- interstitial O near the interface of Al2O3 on cation-terminated In0.5Ga0.5As(001), 6.0 Å into the In0.5Ga0.5As from interface 2, the lower cation-terminated (001) face of In0.5Ga0.5As against Al2O3, bonded to 1 As + 1 Ga + 1 In at charge +2, bonded to 2 Ga + 2 In at charge -2: HSE06 hybrid DFT (remark: one site in one model; a metastable level; its depth differs with its charge; this method missed its lab check) (+2/+1) charge transition level above the VBM of In0.5Ga0.5As 0.27 eV, thermodynamic transition level (+2/+1), energy below the conduction band edge of In0.5Ga0.5As 0.25 eV, +2/+1 CTL referenced to the VBM of amorphous Al2O3 2.17 eV, energy from the +2/+1 transition level up to the amorphous Al2O3 CBM 3.27 eV